First-principles data

rhombohedral Hf2V3Rh (R-3m), zirconium at the hafnium position (Zr_{Hf}), 1 in every 8 substituted by r²SCAN -> lattice constant a 5.136 Å, lattice constant c 12.73 Å, mean distance from the doped site to its 16 nearest neighbours 3.063 Å, change in volume per atom 0.280 %
tetragonal Ni3GeS4 (I-42m), chromium at the nickel position (Cr_{Ni}) (site 1 of 2), 1 in every 12 substituted by PBEsol (remark: doubtful) -> net spin moment of the cell 1.895 μB
tetragonal CrSnO4 (I-4m2), (1 0 0) face, thickness t = 5.7 Å by r²SCAN+rVV10 -> ionization potential 5.46 eV
LaNi2SnP (P4/nmm), (100) surface, 8.5 Å film by HSE06 -> density of states within about 0.2 eV of the Fermi level 0.512 states/eV per atom
LaFeSi2 (Cmcm), (100) surface, 6.2 Å film by PBEsol -> net magnetic moment 0.33 μB per atom
Y3Pd2Zn (P-3m1), (10-10) surface, 8.5 Å film by r²SCAN+rVV10 -> density of states within about 0.2 eV of the Fermi level 0.642 states/eV per atom
CrP, film, in (100) orientation,, ~9 Å thick, outermost Cr replaced by Mo by PBEsol -> work function 4.84 eV
tetragonal LaPdSb2 (P4/nmm), (1 0 0) face, thickness t = 8.9 Å by HSEsol -> work function 3.85 eV
orthorhombic Cd6STe5 (C222), antimony at the tellurium position (Sb_{Te}) (site 1 of 3), 1 in every 20 substituted by PBEsol (remark: doubtful) -> net spin moment of the cell 0.399 μB, largest spin moment on one atom 0.064 μB
monoclinic Hf2Ta3Si4 (P21/c), neutral vacancy on the silicon sublattice (V_{Si}) (next to 4 Hf, 1 Si and 4 Ta), supercell of 36 atoms by r²SCAN -> density of states within about 0.4 eV of the Fermi level 0.292 states/eV per atom
tetragonal ScZrP2 (P4/mmm), (1 1 0) face, thickness t = 5.2 Å by PBEsol (remark: doubtful) -> work function 3.91 eV
Ti2AlN (P63/mmc) by v2-sregTM -> density of states within about 0.4 eV of the Fermi level 0.439 states/eV per atom
VNi5, film, in (110) orientation,, around 9 Å thick, {311} surface in the parent cubic setting, substitutional Cu on the outermost Ni sites by PBEsol -> calculated band gap 0.00 eV
tetragonal BaSr2Ca3 (P4/mmm) by mBEEF (remark: doubtful: it includes the strain energy of another functional's geometry) -> formation energy 0.04 eV per atom
tetragonal Ag2ZnBr4 (P-42m) by HSE06 -> calculated band gap 3.35 eV
trigonal Ga8N3As4Sb (P3m1) by LDA (remark: doubtful: it includes the strain energy of another functional's geometry) -> formation energy -0.09 eV per atom